First-principles data

formula, space group, system, theory, remark, result
InAlAs2 (11-20) surface, P3m1, 16.6 Å slab, DFT-PBEsol, -, ionization potential 4.98 eV
YTlSeTe (11-20) surface, P-6m2, 10.5 Å slab, HSEsol, -, computed energy gap 2.00 eV
ZrPdGe, P2_1/m, "neutral zirconium-site vacancy (next to 5 Ge, 6 Pd and 4 Zr), calculated in a cell of 36 atoms", DFT-r2SCAN, "doubtful: the average over energy may be far from the value at the Fermi level itself, and can even change the other way", density of states N(E) averaged over approximately E_F ± 0.4 eV 0.347 states/eV per atom
In5N2PAs2, Imm2, "(100) surface, 5.9 Å film", DFT-r2SCAN, -, mean NN distance 2.306 Å; height difference between the highest and lowest nuclei in the film 4.817 Å; minimum nearest-neighbour distance 2.082 Å
Co2Si, Pnma, "iron-on-silicon substitution, 12.5% Fe substitution", optB86b-vdW, -, density of states N(E) averaged over approximately E_F ± 0.4 eV 0.992 states/eV per atom; spin polarisation near the Fermi level -3.46 %; net μ_spin per cell 8.8 μ_B; maximum local spin moment 2.359 μ_B
rock-salt PbTe, Fm-3m, "Re substituting for Pb, 6.25% Re", HSE03, -, net μ_spin per cell 1 μ_B; maximum local spin moment 0.888 μ_B
Y3RhIn2Al3 (10-10) surface, P-62m, 18.5 Å slab, DFT-r2SCAN, doubtful, density of states N(E) averaged over approximately E_F ± 0.2 eV 0.588 states/eV per atom
CrB-type LaGa, Cmcm, "(100) surface, 8.9 Å film", DFT-HSE06, doubtful: it includes the strain energy of another functional's geometry, surface energy 1.05 J/m^2